Computed values

BaLaO [P4/nmm, #129]; r²SCAN; volume: 39.0 Å³ per atom